Within DFT (r2SCAN), scandium iridium aluminum silicide (Sc2Ir5AlSi2) (space group P4/mbm) is found to have a V/N of 15.1 A^3/atom.
La9Rh4Ir2 (space group P-3c1) was studied in DFT (r2SCAN), where its V/N equals 29.7 A^3/atom.
RbAg2AsSe4 (space group I222) was studied in r²SCAN+rVV10, where its V/N equals 27.4 A^3/atom.
yttrium tin nitride (Y3SnN2) (space group P63/mmc) was studied in DFT (r2SCAN), where its V/N equals 18.7 A^3/atom.
Within r²SCAN+U, bismuth zinc iron oxide (Bi2ZnFeO6) (space group P4mm) is found to have a V/N of 12.9 A^3/atom.
Within r²SCAN+rVV10, C12H22CdN4O14 (space group P-1) is found to have a V/N of 8.8 A^3/atom.
Within r²SCAN+rVV10, Gd2H2BrCl3 (space group P3m1) is found to have a V/N of 20.6 A^3/atom.
thallium silver copper chloride (Tl2AgCuCl6) (space group I4/mmm) was studied in r²SCAN+U+rVV10, where its V/N equals 23.9 A^3/atom.
CeCdTl (space group P63/mmc) was studied in DFT (r2SCAN), where its V/N equals 27.3 A^3/atom.
CsAcMo2O8 (space group P-3m1) was studied in DFT (r2SCAN), where its V/N equals 23.6 A^3/atom.
Within r²SCAN+U, La4NiCo3O12 (space group P-1) is found to have a V/N of 11.5 A^3/atom.
Within DFT (r2SCAN), Li2Mg2PdCuSn2 (space group P-4m2) is found to have a V/N of 16.6 A^3/atom.